Within r2SCAN+U, orthorhombic Fe$_2$OF$_4$ in Amm2 is found to have a density of 3.61 g/cm3 and an E$_{hull}$ (compound itself excluded from the hull) of 65 meV atom⁻¹.
cubic Th$_4$BC$_3$ in Pm$\bar{3}$m was studied in r2SCAN, where its density equals 10.33 g/cm3, its E$_{hull}$ (compound itself excluded from the hull) equals 154 meV atom⁻¹, its cohesive energy equals 6.89 eV/atom and its density of states at the Fermi energy equals 0.62 per eV per atom.
tetragonal ordered W$_2$Ge$_{0.5}$Si$_{0.5}$ in I422 was studied in r2SCAN, where its density equals 15.61 g/cm3, its E$_{hull}$ (compound itself excluded from the hull) equals 193 meV atom⁻¹, its cohesive energy equals 6.62 eV/atom and its density of states at the Fermi energy equals 0.67 per eV per atom.
tetragonal TaCsN$_2$ in I$\bar{4}$2d was studied in r2SCAN+rVV10, where its density equals 6.78 g/cm3, its E$_{hull}$ (compound itself excluded from the hull) equals -256 meV atom⁻¹ and its cohesive energy equals 5.85 eV/atom.